Computed values

Li₂MgCdHfO₅ (space group C2) by r2SCAN => formation energy per atom -2.6 eV atom⁻¹
CaAgCuCl4 (space group C2/m) by r2SCAN => net spin moment 0.0 Bohr magnetons per atom
CoRhZrTe₆ (space group P2₁/m) by r²SCAN+rVV10 => formation energy per atom -0.5 eV atom⁻¹
ordered Hg₀.₂₅Cd₀.₇₅Te (space group P4̄3m) by r2SCAN => ε∞ (r2SCAN) 8.77
BaMgVF₆ (space group Pbcn) by r²SCAN+U => V/N 14 A^3/atom
YScSe₃ (space group Pnma), no spin by r²SCAN+rVV10 => formation energy per atom -2.1 eV atom⁻¹
CaFeC (space group P4₂/nnm) by r2SCAN => formation energy per atom 0.2 eV atom⁻¹
Nb₂V₄O₉ (space group Cc), transition: either by HSE06 fit to orders => Weiss temperature θ from exchange constants fitted to HSE06 spin-configuration energies -1835 K
CrB-type scandium monosilicide (space group Cmcm) by r2SCAN => mass density 3.35 g/cm3, energy above the lowest-energy combination of other phases -78 meV/atom, crystal binding energy relative to isolated atoms 5.22 eV atom⁻¹, Fermi-level density of states 0.49 per eV per atom; vs observed: density = 3.36 g/cm³ (CrB type)
SnSe₃ (space group P1) by r²SCAN+rVV10 => formation energy per atom -0.3 eV atom⁻¹
C₆O₃N₆ (space group P2₁) by G0W0 with the Bethe-Salpeter equation (from r²SCAN) => G0W0-BSE energy of the first direct exciton 4.07 eV, theoretical binding energy of the exciton associated with the optical gap 1.63 eV, S1 exciton binding energy on the G₀W₀ band structure 1.63 eV
cobalt(III) fluoride (space group Cmmm) by the RPA on the spins' coupling (on r²SCAN+U's orbitals) => energy of antiparallel relative to parallel spins in the random phase approximation -170 meV per magnetic atom, J_RPA for the M–X–M superexchange path -28.4 meV
Zr₂Mn₃Ga (space group P6₃/mmc) by PBEsol => formation energy per atom -0.3 eV atom⁻¹
VRhGa2 (space group P21) by r2SCAN => net spin moment 0.0 Bohr magnetons per atom
Na₂FeN₂ (space group Ibam) by PBEsol => theoretical energy gap 0.0 eV
GeSiS (space group Cmcm) by r²SCAN+rVV10 => V/N 22 A^3/atom